DFT results

adsorbed TiBr4 on a bare monoclinic ZrO2 (-111) surface, molecular adsorption, coverage 0.75 nm⁻² / r2SCAN+rVV10 / shortest bond from adsorbate Br to surface Zr 2.92 Å / shortest bond from adsorbate Ti to surface O 1.74 Å / largest change in Br-Ti bond length on adsorption 0.390 Å